Calculations on Tc incorporated on the Zr sublattice in monoclinic zirconium oxide (charge +1, spin 1, about C1 symmetry, nucleus: Tc with 7 O at 1.92 to 2.17 Å, part of the defect and with the most spin) with HSE06 (remark: transition-metal guests' couplings missed their lab check; the orbital term is left out, and may be large) yield a principal ⁹⁹Tc hyperfine value (smallest in size) of -256 MHz, a principal ⁹⁹Tc hyperfine value (middle in size) of -336 MHz, a principal ⁹⁹Tc hyperfine value (largest in size) of -406 MHz and a core-polarization part of the isotropic ⁹⁹Tc hyperfine coupling of -83.0 MHz.